| formula | case | functional | remark | initial-state O 1s binding energy relative to the average for oxygen in the defect-free film [eV] | O 1s binding energy shift without final-state effects, relative to the same atom in the absence of the defect [eV] |
|---|---|---|---|---|---|
| non-crystalline In–Ga–Zn oxide with [In]:[Ga]:[Zn] = 10:1:1 | O atom (of a hydroxyl; neighbours Zn at 1.93 Å (which has 5 O), In at 2.08 Å (6 O); H at 0.996 Å; 1.0 Å from the defect) at interstitial H (charge +1; as a hydroxyl; nearest metals In at 2.6 Å, In at 2.6 Å, Zn at 2.7 Å, In at 2.8 Å and In at 3.3 Å) | r²SCAN | not checked against measurements; a learned potential made the glass; without the cell's charged background, about 0.2 eV higher per unit of positive charge; with the core hole its sign may differ | 0.18 | 0.67 |
| amorphous Ga-Zn oxide (Ga:Zn = 1:2) | O atom (bonded to 3 Zn; 3.05 Å from the defect) at an O vacancy holding two H (charge +2; as one H on metal and a hydroxyl; the missing O was bonded to 1 Ga and 3 Zn; nearest metals Zn at 1.7 Å, Zn at 2.0 Å, Zn at 2.9 Å, Ga at 3.0 Å and Zn at 3.1 Å) | r²SCAN | not checked against measurements; a learned potential made the glass; includes a lasting rearrangement of the glass; without the cell's charged background, about 0.2 eV higher per unit of positive charge; with the core hole its sign may differ | -0.56 | 0.17 |
| non-crystalline In–Ga–Zn oxide with [In]:[Ga]:[Zn] = 1:3:6 | O atom (bonded to 1 Ga and 3 Zn; 3.82 Å from the defect) at an O vacancy (charge +2; the missing O was bonded to 4 Zn; nearest metals Zn at 2.1 Å, Zn at 2.6 Å, Zn at 2.8 Å, Zn at 2.9 Å and Ga at 3.5 Å) | r²SCAN | not checked against measurements; a learned potential made the glass; without the cell's charged background, about 0.2 eV higher per unit of positive charge; with the core hole its sign may differ | 0.83 | 0.45 |
| amorphous Ga-Zn oxide (Ga:Zn = 2:1) | O atom (bonded to 2 Ga and 1 Zn; 2.60 Å from the defect) at interstitial H (charge -1; as a hydroxyl; nearest metals Zn at 2.4 Å, Ga at 2.4 Å, Ga at 2.4 Å, Zn at 2.5 Å and Ga at 2.6 Å) | r²SCAN | not checked against measurements; a learned potential made the glass; metals trap two of the electrons; includes a lasting rearrangement of the glass; without the cell's charged background, about 0.2 eV higher per unit of positive charge; with the core hole its sign may differ | -0.35 | -0.14 |
| amorphous InGaO_x (In/Ga = 3/1) | O atom (bonded to 4 In; 3.89 Å from the defect) at an O vacancy with one H 3.2 Å away (charge -1; as H on metal; the missing O was bonded to 4 In; the metals nearest to the vacant site are In at 1.8 Å, In at 1.8 Å, In at 2.4 Å, In at 3.8 Å and In at 3.8 Å) | r²SCAN | not checked against measurements; a learned potential made the glass; metals trap two of the electrons, and in HSE06 such forms are almost never as stable as charge +1; without the cell's charged background, about 0.2 eV higher per unit of positive charge; with the core hole its sign may differ | -0.09 | -0.31 |
| non-crystalline In–Ga–Zn oxide with [In]:[Ga]:[Zn] = 1:1:4 | O atom (bonded to 3 Zn; 3.92 Å from the defect) at interstitial H (charge -1; as a hydroxyl; nearest metals Zn at 2.4 Å, Ga at 2.6 Å, Zn at 2.6 Å, Ga at 2.7 Å and Zn at 2.8 Å) | r²SCAN | not checked against measurements; a learned potential made the glass; the structure isn't a minimum in HSE06; it may ionize in a larger cell; metals trap two of the electrons, and in HSE06 such forms are almost never as stable as charge +1; includes a lasting rearrangement of the glass; without the cell's charged background, about 0.2 eV higher per unit of positive charge; with the core hole its sign may differ | -0.42 | 0.03 |
| non-crystalline In–Ga–Zn oxide with [In]:[Ga]:[Zn] = 2:1:1 | O atom (bonded to 1 In and 3 Zn; 3.09 Å from the defect) at an O vacancy (charge +2; the missing O was bonded to 2 In, 1 Ga and 1 Zn; nearest metals In at 2.1 Å, Ga at 2.4 Å, In at 2.7 Å, Zn at 2.7 Å and In at 3.5 Å) | r²SCAN | not checked against measurements; a learned potential made the glass; without the cell's charged background, about 0.2 eV higher per unit of positive charge; with the core hole its sign may differ | 0.05 | -0.14 |
| amorphous In-Ga oxide (In:Ga = 1:5) | O atom (bonded to 1 In and 2 Ga; 2.88 Å from the defect) at an O vacancy holding one H (charge +1; as H on metal; the missing O was bonded to 3 Ga; nearest metals Ga at 1.9 Å, Ga at 2.1 Å, Ga at 2.4 Å, Ga at 3.4 Å and Ga at 3.6 Å) | r²SCAN | not checked against measurements; a learned potential made the glass; includes a lasting rearrangement of the glass; without the cell's charged background, about 0.2 eV higher per unit of positive charge; with the core hole its sign may differ | 0.14 | 0.22 |
| InGaZnO₄ (amorphous) | O atom (bonded to 3 In and 1 Ga; to 2 In and 1 Ga without the defect; 3.14 Å from the defect) at an O vacancy holding two H (charge 0; as one H on metal and a hydroxyl; the missing O was bonded to 3 In; nearest metals In at 2.0 Å, In at 2.2 Å, In at 2.3 Å, Zn at 3.0 Å and In at 3.2 Å) | r²SCAN | not checked against measurements; a learned potential made the glass; includes a lasting rearrangement of the glass; with the core hole its sign may differ | 0.71 | 0.51 |
| non-crystalline In–Ga–Zn oxide with [In]:[Ga]:[Zn] = 5:1:6 | O atom (bonded to 2 In and 1 Zn; 3.12 Å from the defect) at an O vacancy holding one H (charge -1; as H on metal; the missing O was bonded to 2 In and 1 Ga; nearest metals Ga at 1.6 Å, In at 1.7 Å, In at 2.4 Å, Zn at 3.3 Å and Zn at 3.7 Å) | r²SCAN | not checked against measurements; a learned potential made the glass; it may ionize in a larger cell; metals trap two of the electrons, and in HSE06 such forms are almost never as stable as charge +1; without the cell's charged background, about 0.2 eV higher per unit of positive charge; with the core hole its sign may differ | 0.06 | -0.33 |
| Ga₂O₃ (amorphous) | O atom (bonded to 3 Ga; 2.33 Å from the defect) at an O vacancy (charge +2; the missing O was bonded to 3 Ga; nearest metals Ga at 1.9 Å, Ga at 2.4 Å, Ga at 2.7 Å, Ga at 3.0 Å and Ga at 3.2 Å) | r²SCAN | not checked against measurements; a learned potential made the glass; without the cell's charged background, about 0.2 eV higher per unit of positive charge; with the core hole its sign may differ | 0.78 | 0.52 |
| amorphous InZnO_x (In/Zn = 2/1) | O atom (bonded to 4 In; 3.15 Å from the defect) at an O vacancy (charge 0; the missing O was bonded to 3 In; nearest metals In at 1.7 Å, In at 2.1 Å, In at 3.4 Å, In at 3.6 Å and In at 3.8 Å) | r²SCAN | not checked against measurements; a learned potential made the glass; it may ionize in a larger cell; with the core hole its sign may differ | 0.06 | -0.25 |